Computed values

| Compound | System | Method | Remark | Folding-corrected conduction band slope dE/dk relative to the undoped band's, at the energy one electron per dopant would fill up to | Fraction of spectral weight remaining in the unfolded conduction band at the one-electron-per-dopant filling level [%] | Tl-projected weight of the conduction band at the EF expected for one electron per dopant [%] | Fraction of the conduction band on the replaced host atom prior to doping, at the filling level for one electron per dopant [%] |
|---|---|---|---|---|---|---|---|
| Ia-3 In₂O₃ with 4.8×10²⁰ Tl atoms/cm³ occupying 1.56% of the In positions | neutral dopant in a periodic supercell, site coordinated by 6 O, undoped r2SCAN lattice parameters, site symmetry 2, without SOC | LAK on r2SCAN geometries | not checked against measurements; another form is close in energy, and other methods may prefer it | 0.99 | 97 | 3.5 | 0.9 |